Simulation summary

crystal & case & functional & remark & gallium-71 quadrupolar coupling C_Q [MHz] & asymmetry parameter of the nuclear quadrupole interaction \\
\hline
amorphous InGaZnO4 (cooled at 3 K/ps) & Ga atom (bonded to 4 O; 3.46 Å from the defect) at an O vacancy holding two H (charge 0; as two H on metals; the missing O was bonded to 2 In and 1 Zn; nearest metals In at 2.0 Å, In at 2.1 Å, Zn at 2.2 Å, Ga at 2.9 Å and Zn at 3.3 Å) & r2SCAN & such values missed their lab check; a learned potential made the glass & 16.3 & 0.52 \\